Within rev-vdW-DF2, the band of the Si-O stretch of OH bonded to Si (mixed with the bend of OH bonded to Si; the lower in wavenumber of 2 such; 2 modes per cell) at the reacting site after the step O-SiH2I* + H2O → O-SiH2(OH)* + HI (earlier: SiH2I2 binds at O-H and loses I as HI) on α-cristobalite SiO2(101) with 4.9 single silanols per nm² (1.6 nm² cell) (remark: such values missed their lab check in r2SCAN+rVV10; the product may have lower forms) is found to have an intensity-weighted centroid of the harmonic frequencies of 859 1/cm. Within PBEsol at r2SCAN's lattice, the complex formed by Zn-site Cu and Li at an interstitial site (Cu_Zn–Li_i) in ZnO (zinc monoxide) (charge +1, C1 symmetry, local vibrational mode: the highest of 2, mainly a stretch of O-Li) (remark: its lab check passed, but had no case like this; may lie within the host's longitudinal optical band) is found to have a harmonic frequency of 595 1/cm. Within r²SCAN, a vacancy of Se next to interstitial H in 2H-WSe2 (P63/mmc) (2H polytype, at the measured lattice, charge 0, Cs symmetry, local vibrational mode: the highest of 3) is found to have a harmonic frequency of 1199 1/cm and a harmonic vibrational frequency of the deuterated defect (H → D) of 850 1/cm. The band of the Ge-H stretch of GeH3 bonded to Ir (2 modes per cell) at the reacting site after the step GeH4 → GeH3* + H* on bare Ir(111) (1.0 nm² cell) was studied in r2SCAN+rVV10 (remark: such values missed their lab check in r2SCAN+rVV10; the product may have lower forms), where its intensity-weighted centroid of the harmonic frequencies equals 2083 1/cm, its anharmonic frequency (Morse estimate) equals 2001 1/cm and its vibrational wavenumber in the harmonic approximation with hydrogen exchanged for deuterium equals 1481 1/cm. Within GGA-PBEsol, the band of the antisymmetric Si-N stretch of NH2 bonded to two Si (one mode per cell) at the reacting site before the step N-MoCl4* + NH3 → N-MoCl3(NH2)* + HCl (earlier: MoCl5 binds at N-H and loses Cl as HCl; one surface proton had also moved) on β-Si3N4(0001) with 6.0 NH2 and 6.0 NH per nm² (1.5 nm² cell) (remark: such values missed their lab check in r2SCAN+rVV10; less sure, as it couples to atoms that were held) is found to have a harmonic vibrational frequency of 716 1/cm. The band of the bend of OH bonded to two Al (mixed with the bend of CH bonded to two C and Ru; the highest in wavenumber of 3 such; one mode per cell) at the reacting site after the step Ru(chd)(CO)3 → Ru(chd)(CO)2* + CO (chd = 1,3-cyclohexadiene) on hydroxylated α-Al2O3(0001), with 15.3 bridging OH per nm² (1.4 nm² cell) was studied in GGA-PBEsol (remark: such values missed their lab check in r2SCAN+rVV10; the product may have lower forms), where its harmonic vibrational frequency equals 915 1/cm. Within PBEsol at r2SCAN's lattice, B on C's site next to interstitial F in 4H-SiC (P63mc) (4H polytype, charge +1, Cs symmetry, local vibrational mode: the 2nd highest of 2, in a phonon gap) (remark: its lab check passed, but had no case like this) is found to have a harmonic frequency of 645 1/cm. The band of the symmetric Ru-O stretch of O bonded to two Ru (one mode per cell) at the reacting site after the step RuO4 → RuO3* + O* on Ru(0001) (clean) (1.0 nm² supercell) was studied in GGA-PBEsol (remark: such values missed their lab check in r2SCAN+rVV10; the product may have lower forms), where its harmonic vibrational frequency equals 626 1/cm. Within rev-vdW-DF2, the band of the O-H stretch of OH bonded to two Zn (one mode per cell) at the reacting site after the step O-H* + O-SiH2(NHtBu)* → (O)2SiH2* + tBuNH2 (earlier: SiH2(NHtBu)2 binds at O-H and loses NHtBu as tBuNH2) on amorphous InGaZnO4 slab bearing 6.9 OH per square nanometer of surface (1.2 nm² supercell) (remark: such values missed their lab check in r2SCAN+rVV10; one small patch, and a learned potential made the glass; the product may have lower forms) is found to have a harmonic vibrational frequency of 3638 1/cm. Within GGA-PBEsol, the band of the symmetric Si-C stretch of CH3 bonded to Si (one mode per cell) at the reacting site after the step SiMe3* → SiMe2* + Me* (earlier: SiMe3(NMe2) dissociates at its bond to NMe2) on Al(111) (clean) (1.1 nm² supercell) (remark: such values missed their lab check in r2SCAN+rVV10; the product may have lower forms) is found to have a harmonic vibrational frequency of 607 1/cm. Within RPBE at r2SCAN's lattice, the complex formed by Al-site B and N-site O (B_Al–O_N) in AlN (aluminium nitride) (charge 0, Cs symmetry, local vibrational mode: the only one, mostly of atoms other than the defect's B and O, in a phonon gap) (remark: its lab check passed, but had no case like this) is found to have a harmonic frequency of 587 1/cm. Within GGA-PBEsol, the band of the antisymmetric deformation of CH3 bonded to N (4 modes per cell) at the reacting site after the step SiMe3(NMe2) → SiMe3* + NMe2* on Cu(110) (clean) (1.1 nm² supercell) (remark: such values missed their lab check in r2SCAN+rVV10; the product may have lower forms) is found to have an intensity-weighted centroid of the harmonic frequencies of 1418 1/cm. Within HSE06 at r2SCAN's lattice, the complex formed by Te-site Cl and Cd-site Na (Cl_Te–Na_Cd) in CdTe (cadmium(II) telluride) (charge 0, C3v symmetry, local vibrational mode: the highest of 2, shared by the defect's Cl and Na) (remark: the cell may be too small) is found to have a harmonic frequency calculated in the 64-atom host supercell with one k-point of 196 1/cm. Within RPBE at r2SCAN's lattice, the complex formed by O-site C and Hf-site Sc (C_O–Sc_Hf) in monoclinic hafnium(IV) oxide (charge +1, at a 3-fold site of O, C1 symmetry, local vibrational mode: the only one, mainly a stretch of O-C) (remark: its lab check passed, but had no case like this; the ground state's spin is unsure) is found to have a harmonic frequency of 1257 1/cm. Within GGA-PBEsol, the band of the antisymmetric Hf-N stretch of N bonded to two C and Hf (mixed with the N-C stretch of CH2 bonded to C and N; rock of CH3 bonded to N; one mode per cell) at the reacting site after the step O-H* + Hf(NEtMe)4 → O-Hf(NEtMe)3* + HNEtMe on fully passivated Ge(100)-2×1 with one OH on each dimer atom along one side of the row and one H on each along the other (1.3 nm² supercell) (remark: the product may have lower forms) is found to have a harmonic vibrational frequency of 497 1/cm. The band of the As-H stretch of AsH2 bonded to Si (the lower in wavenumber of 2 such; one mode per cell) at the reacting site after the step AsH3(g) → AsH2* + H* (at the two atoms of one dimer (bare Si and bare Sn)) on clean Si(001)-2×1 (2.4 nm² cell) was studied in r2SCAN+rVV10 (remark: the product may have lower forms), where its harmonic vibrational frequency equals 2075 1/cm, its anharmonic frequency (Morse estimate) equals 1982 1/cm and its vibrational wavenumber in the harmonic approximation with hydrogen exchanged for deuterium equals 1478 1/cm.